- Si3Sn (space group P-4m2), -1.6% biaxial strain in the (001) plane: DFT-LDA volume 22.3 Å³/atom